{"formula": "amorphous SiO2 with 4.1 OH per nm²", "case": "tris(acetylacetonato)ruthenium adsorbed on a full inhibitor layer of (dimethylamino)trimethylsilane (bound by SiMe3(NMe2) + H* → SiC3H9* + C2H7N; 2.8 per nm²), less one molecule per cell,, 1.45 nm² cell", "xc": "r2SCAN+rVV10", "remark": "not checked against measurements; crowded by its periodic images; one patch of a glass that a learned potential made; the slab has a lower form", "energy change on adsorption of the intact molecule (negative if bound) [eV]": -0.84}